Calculated properties

ZnCu2Al2Te6 in P1 by PET-OMat-S (machine-learned potential) -> atomic volume 29.3 Å³/atom
CdZn2O3 in I-4m2, (100) surface, 5.0 Å film by HISS -> computed smallest direct gap 2.885 eV